DFT results

cubic InAs [F-43m], in tension along [110], other stresses relaxed by r²SCAN => minimum In–As distance at maximum stress among atoms that are neighbors in the unstrained crystal 2.64 angstrom, length of the longest original In–As bond at the stress maximum 2.86 angstrom